Calculated properties

Within B3LYP-D4/C-PCM with no outer waters, [Ru(CH₂N₄)(OH)(H₂O)₄]²⁺ in aqueous solution (octahedral, doublet, ligand bound by 1 ring N, protonated at ring N; ligand, in any protonation state: tetrazolate) is found to have a d(Ru–N_ring) of 2.015 Å, a d(Ru–OH) of 1.909 Å, a shortest Ru–OH2 bond length of 2.061 Å and a longest Ru–O(aqua) distance of 2.130 Å. the [Ru(C₂H₃N₃)(H₂O)₅]³⁺ complex in water (octahedral, doublet, ligand bound by 1 ring N, protonated at ring N; ligand, in any protonation state: 1,2,4-triazole) was studied in B3LYP-D4/C-PCM with no outer waters, where its d(Ru–N_ring) equals 2.029 Å, its shortest Ru–OH2 bond length equals 2.033 Å and its longest Ru–O(aqua) distance equals 2.119 Å.